Formula  Space group  Case  Theory  Remark  Result
luzonite Ga3AlAs4  P-43m  Rh on Al's site, an ordered alloy  HSE06  a charge may not be stable  highest stable charge 2 e; lowest stable charge -2 e
amorphous In-Zn mixed oxide with a molar In-to-Zn ratio of 1:5  -  O atom (bonded to 4 Zn; 3.04 Å from the defect) at an O vacancy holding one H (charge +1; as H on metal; the missing O was bonded to 2 In and 2 Zn; nearest metals Zn at 2.0 Å, Zn at 2.0 Å, In at 2.2 Å, In at 2.9 Å and Zn at 3.2 Å)  r2SCAN  such values missed their lab check; a learned potential made the glass; the sign means little, as η is near 1  quadrupole coupling C_Q of ¹⁷O -1.38 MHz; field-gradient asymmetry η 0.91
H-terminated Si(100)-(2×1) (one H per dimer atom)  -  one impact of a neutral 25 eV Ne atom, normal incidence, impact parameter 1.92 Å to Si (1.2 Å below the top) and 0.14 Å to another Si (2.5 Å below the top), slab at 0 K, at the instant of peak force on the projectile  r2SCAN molecular dynamics  one trajectory, not a mean  force on the projectile 41.3 eV/Å; distance from the projectile to the nearest Si atom 1.22 Å; kinetic energy of the projectile 4.27 eV
α-aluminium oxide  R-3c  In-for-Al substitution (In_Al), μ_tot(q = -1) = 1 μB, μ_tot(q = -2) = 0 μB  DD-r2SCAN + one-dimensional multiphonon theory with HSE06 coupling  one charge is never the lowest (negative U); such values missed their lab check badly, and real capture can be far faster  direct multiphonon capture cross-section at 300 K (electron capture at charge -1) 1.9e-15 cm²
amorphous Ga-Zn oxide (Ga:Zn = 1:5)  -  12 O atoms (those within 4 Å of the defect) at an O vacancy (charge +2; the missing O was bonded to 1 Ga and 3 Zn; nearest metals Zn at 2.0 Å, Zn at 2.4 Å, Zn at 2.6 Å, Ga at 2.6 Å and Zn at 3.0 Å)  r2SCAN  not checked against measurements; a learned potential made the glass; without the cell's charged background, about 0.2 eV higher per unit of positive charge  mean initial-state O 1s binding-energy shift (relative to the same atoms without the defect) 0.16 eV
amorphous In-Ga-Zn-O (In:Ga:Zn = 4:1:1)  -  O atom (bonded to 1 In and 2 Ga; 2.62 Å from the defect) at an O vacancy with one H 3.7 Å away (charge -1; as H on metal; the missing O was bonded to 4 In; the metals nearest to the vacant site are Ga at 1.7 Å, In at 1.7 Å, In at 1.8 Å, In at 3.2 Å and Zn at 3.6 Å)  r2SCAN  not checked against measurements; a learned potential made the glass; it may ionize in a larger cell; metals trap two of the electrons, and in HSE06 such forms are almost never as stable as charge +1; without the cell's charged background, about 0.2 eV higher per unit of positive charge; with the core hole its sign may differ  initial-state O 1s binding-energy shift (relative to its element's mean in the defect-free film) -0.28 eV; initial-state O 1s binding-energy shift (relative to the same atom without the defect) 0.05 eV
Zn solute at the Σ13 (510)/[001] symmetrical tilt grain boundary of fcc Cu  -  Γ = 1/0.98 atoms/nm²  r2SCAN  not checked against measurements  free-surface segregation energy from a substitutional site in bulk Cu (negative if bound) (solute at its most stable site on either fracture surface) -0.34 eV
cyclo[CCH(O)CH2CH2CCHCHCH](ads) → CHCHCCH(O)CH2CH2CCH(ads) on Rh(100)  -  -  harmonic transition-state theory on rev-vdW-DF2  this method missed its lab check on barriers  log10 of the forward rate constant in s⁻¹ (200 °C) 5.3; log10 of the forward rate constant in s⁻¹ (300 °C) 6.8; log10 of the forward rate constant in s⁻¹ (400 °C) 7.8; log10 of the backward rate constant in s⁻¹ (300 °C) 1.7
4H-SiC(11-20) surface covered with H atoms  -  reaction CH4(g) + H* → CH3* + H2(g) (exchange with a surface group; the two bonds swap partners) at a surface Si atom, simulation cell of area 1.07 nm²  r2SCAN+rVV10  its k-points omit Γ, so the gap may be too wide  lowest unoccupied level of the slab (after the step, with any gaseous product gone, relative to vacuum) -1.54 eV
amorphous In-Ga-Zn-O (In:Ga:Zn = 2:1:1)  -  O atom (bonded to 3 In and 1 Ga; 2.41 Å from the defect) at an O vacancy holding one H (charge -1; as H on metal; the missing O was bonded to 1 In, 1 Ga and 1 Zn; nearest metals Ga at 1.5 Å, In at 1.9 Å, Zn at 2.4 Å, Ga at 3.4 Å and Ga at 3.6 Å)  r2SCAN  not checked against measurements; a learned potential made the glass; it may ionize in a larger cell; metals trap two of the electrons, and in HSE06 such forms are almost never as stable as charge +1; without the cell's charged background, about 0.2 eV higher per unit of positive charge; with the core hole its sign may differ  initial-state O 1s binding-energy shift (relative to its element's mean in the defect-free film) 0.29 eV; initial-state O 1s binding-energy shift (relative to the same atom without the defect) -0.17 eV
monoclinic hafnium dioxide  P21/c  F–Y complex (F_O–Y_Hf), charge +1, spin 1/2, on the O site with 3 Hf at a mean 2.08 Å, about C1 symmetry, nucleus: O with 3 Hf at 2.04 to 2.16 Å, 2.83 Å from the atom with the most spin  r2SCAN on HSE06 geometries  in a test radical the isotropic part was over 25% off the all-electron value  isotropic ¹⁷O hyperfine coupling a -8.92 MHz; axial ¹⁷O hyperfine coupling b (A∥ = a + 2b) -8.92 MHz
RuAl  Pm-3m  Hf migration by the vacancy mechanism, starting from Hf on Ru's site and a vacancy of Ru, whose lowest pair has Hf moved to Al's site  RPBE on r2SCAN geometries  the same calculation in r2SCAN missed its lab check; an upper bound  activation energy of diffusion at a fixed vacancy concentration 2.03 eV